DFT results

Neutral interstitial N in ordered Sr₁.₅Ca₀.₅Zn (P4/mmm) (supercell of 24 atoms) was studied in DFT-PBEsol, where its density of states within about 0.4 eV of the Fermi level equals 0.770 states/eV per atom. An Au substitutional on Ag (next to 8 Ag and 4 Al) in Ag₃Al (C2/c) (substitution level 1/24) was studied in DFT-HSE06, where its density of states within about 0.4 eV of the Fermi level equals 0.245 states/eV per atom. Within DFT-r2SCAN, the K₂PtSb₂ (100) surface (Cmcm) (13.8-Å-thick slab) is found to have an ionization potential of 2.98 eV. A Ti substitutional on Sb in Cu₃SbSe₄ (I-42m) (substitution level 1/4) was studied in DFT-r2SCAN, where its substitution energy equals -2.73 eV. Within DFT-r2SCAN, Y₃Ir₂AgIn₃ (P31m) is found to have a lattice constant a of 7.679 Å and a lattice constant c of 3.833 Å. Within SG4, Sn₂GeC (C2/m) is found to have a density of states within about 0.4 eV of the Fermi level of 0.158 states/eV per atom. Within DFT-r2SCAN, Ba₃AlInO₆ (Cmcm) is found to have a mean electron effective mass of 0.48 electron masses. Within DFT (LDA), the MnFe₂Ni₂ (0001) surface (R-3m) (12.0-Å-thick slab) (remark: doubtful: it includes the strain energy of another functional's geometry) is found to have a surface energy of 2.73 J/m². Pb2SnSTe2 (P3m1) was studied in DFT-PBEsol, where its calculated widest gap near the Fermi level equals 0.260 eV and its calculated gap between filled and empty levels equals 0.260 eV. A neutral P interstitial in LaMnRuP2 (I-4m2) (25-atom cell, from the pure elements) was studied in TM (remark: doubtful: it includes the strain energy of another functional's geometry), where its formation energy equals 1.72 eV. the K₅AuCl₄ (010) surface (C2/m) (6.7-Å-thick slab) was studied in DFT-PBEsol, where its surface energy equals 0.27 J/m². the Pd₅Al₂ (001) surface (C2/c) (3.6-Å-thick slab) was studied in DFT-r2SCAN, where its calculated band gap equals 0.00 eV. Within PET-OMat-S (machine-learned potential), Mn6Co5Ge (Cmmm) is found to have a volume of 12.2 Å³ per atom. KNa₂Au₃P₂ (R-3m) was studied in DFT-r2SCAN, where its bulk modulus equals 35 GPa. Within DFT-r2SCAN, Au4Ag3In2 (C2/m) is found to have a bulk modulus of 112 GPa. Within DFT-PBEsol, a Pb substitutional on Sn (8-fold site) in Co₃Sn₂Se₂ (R-3m) (substitution level 1/8) is found to have a density of states within about 0.4 eV of the Fermi level of 0.663 states/eV per atom, a spin polarisation near the Fermi level of 6.17 %, a net spin moment of the cell of 2.888 μB and a largest spin moment on one atom of 0.263 μB. the MoRh₄Pt₄ (100) surface (I4/mmm) (8.2-Å-thick slab) was studied in DFT-r2SCAN, where its surface energy equals 2.54 J/m². Within PBEsol+DMFT, an As substitutional on O in TiO₂-II (Pbcn) (substitution level 1/32) is found to have a largest lasting moment of a d shell in the paramagnet of 0.049 μB and a largest instantaneous moment of a d shell of 1.223 μB. Within DFT-HSE06, the FrRuF₆ (11-20) surface (R-3m) (8.1-Å-thick slab) is found to have a net magnetic moment of 0.38 μB per atom. A neutral W vacancy (next to 8 Pt and 4 W) in WPt (Amm2) (Pt-rich environment, 36 atoms per supercell) was studied in DFT-r2SCAN, where its formation energy equals 2.54 eV. Within PET-OMat-S+D3(BJ) (machine-learned potential), Cu substituting for Bi in rhombohedral BiAlO3 (R3c) (1 in 8) is found to have a substitution energy of 3.56 eV. Within WC, Ca₈PN₄ (F-43m) (remark: doubtful: the average over energy may be far from the value at the Fermi level itself, and can even change the other way) is found to have a density of states within about 0.4 eV of the Fermi level of 0.196 states/eV per atom. A Cu substitutional on Al in fluorite-type PtAl₂ (substitution level 1/16) was studied in DFT-r2SCAN (remark: doubtful), where its substitution energy equals 1.51 eV. Within DFT-HSE06, a C substitutional on As (next to 4 In) in ordered In₀.₇₅Ga₀.₂₅P₀.₂₅As₀.₇₅ (P1) (substitution level 1/12) is found to have a substitution energy of 3.51 eV. Mg4Co (C2/c) was studied in EAM (force field) (remark: doubtful: it relaxed to a cell whose proportions differ from the given one's by over 8%), where its shear modulus (Hill average) equals 11.35 GPa, its Young's modulus (Hill average) equals 31.37 GPa, its Poisson's ratio (Hill average) equals 0.382, its longitudinal speed of sound in a polycrystal equals 4.897 km/s, its transverse speed of sound in a polycrystal equals 2.138 km/s and its elastic Debye temperature equals 261.0 K. Within DFT-r2SCAN, a Zn substitutional on Mn in CaMnF₅ (C2/c) (substitution level 1/4) (remark: not the ground state) is found to have a net spin moment of the cell of 11 μB and a largest spin moment on one atom of 3.158 μB. Within rVV10, W substituting for Sb in SnSb2Te4 (R-3m) (1 in 8) is found to have a substitution energy of 2.12 eV. Within r2SCAN+rVV10, 211 MAX phase V₂AlC is found to have a density of states within about 0.4 eV of the Fermi level of 0.540 states/eV per atom. the FeF₂ (110) surface (C2/m) (6.5-Å-thick slab) was studied in HISS (remark: not the ground state; doubtful: this k-mesh is coarse for a metal), where its electron affinity equals 2.26 eV. Within HISS, an I substitutional on Te in Pd₅Ag₂Te (I4mm) (substitution level 1/4) is found to have a density of states within about 0.4 eV of the Fermi level of 0.246 states/eV per atom. A slab cut parallel to the (001) plane of NiSi (about 8 Å thick, with titanium in place of the outermost nickel) was studied in DFT-r2SCAN, where its density of states within about 0.2 eV of the Fermi level equals 0.636 states/eV per atom. Within DFT-r2SCAN, a neutral Cu-on-Ag antisite in AuAgCuIn (P3m1) (36-atom cell) is found to have a mean outward shift of the defect site's first shell of neighbours of -0.059 Å.